Simulation summary

Formula & Symmetry & System & Method & Remark & Substitution energy [eV] \\
\hline
orthorhombic Ag$_{3}$NbSe$_{2}$Te$_{2}$ & Cmm2 & substitutional Cd on the Ag site (site 2 of 2), substitution level 1/12 & SevenNet-0+D3(BJ) (machine-learned potential) & - & -0.62 \\
tetragonal MgPd$_{9}$Cu$_{2}$ & P4/mmm & substitutional Ag on the Cu site, substitution level 1/8 & PBEsol & - & 0.22 \\
trigonal Pd$_{2}$Si & P31m & substitutional W on the Pd site (4-fold site), substitution level 1/18 & r2SCAN & - & 3.07 \\
rhombohedral GeSb$_{2}$Te$_{4}$ & R3m & substitutional Pd on the Ge site, substitution level 1/7 & PBEsol & doubtful: it includes the strain energy of another functional's geometry & 0.40 \\
rhombohedral Sc$_{8}$C$_{3}$O & R$\bar{3}$m & substitutional In on the Sc site (next to 3 C), substitution level 1/16 & r2SCAN & - & 1.55 \\
D019 Ti$_{3}$Al & - & substitutional Ag on the Al site, substitution level 1/6 & PBEsol & - & 1.48 \\
orthorhombic MgCd$_{2}$SeTe$_{2}$ & Imm2 & substitutional Ga on the Cd site (next to 2 Se and 2 Te), substitution level 1/10 & r2SCAN & - & 1.28 \\
Cs5Nb2S4Cl9 & Immm & V substituting for Nb, 1 in 4 & r2SCAN+rVV10 & - & 1.38 \\